At the HSEsol level, the (110) surface of TiPt2CuAl2 (P2/m) (11.3 Å film) shows a work function of 4.50 eV. According to r2SCAN+SOC, the (100) face of Rh2Pd (#139) (4.0 Å film) has a work function of 4.48 eV. At the DFT-LDA level, the (010) surface of Ba2AuSe (Pmmn) (13.1 Å film) shows a work function of 2.16 eV. At the hybrid DFT (HSE06) level, the (010) face of IrPdSi2 (#26) (6.1 Å film) (remark: doubtful) shows a work function of 4.30 eV. According to r2SCAN+SOC, the (110) surface of YPt2Ge (Pnma) (7.6 Å film) has a work function of 4.22 eV. According to HSEsol, the (001) face of LaGa3 (#12) (13.9 Å film) has a work function of 3.96 eV. At the BEEF-vdW level, the (11-20) face of Zr2SbP (#194) (5.7 Å film) shows a work function of 4.30 eV. According to DFT (r2SCAN), the (110) face of SrMg4 (#87) (5.1 Å film) has a work function of 3.69 eV. According to mBEEF, the (100) face of TiW4 (#87) (10.6 Å film) has a work function of 4.43 eV. At the DFT (PBEsol) level, the (11-20) face of Hf4SnC2Se (#187) (8.4 Å film) shows a work function of 3.72 eV. According to DFT (r2SCAN), the (110) face of Co3Al2Si (#123) (3.9 Å film) has a work function of 4.65 eV. At the hybrid DFT (HSE06) level, the (001) face of TiPd4 (#87) (3.8 Å film) shows a work function of 4.49 eV. At the hybrid DFT (HSE06) level, the (100) face of Pd5Ag4 (#139) (12.6 Å film) shows a work function of 4.57 eV. According to SCAN+rVV10, a film with its surfaces parallel to the (10-11) planes of MgSnP (about 8 Å thick (on the ordered crystal's own axes), with Si for the outermost Sn) has a work function of 4.77 eV. According to DFT (r2SCAN), the (101) surface of AgF2 (I4/mcm) (3.7 Å film) has a work function of 6.97 eV. According to DFT (PBEsol), the (110) face of Rh2NiAl3 (#123) (4.2 Å film) has a work function of 4.84 eV.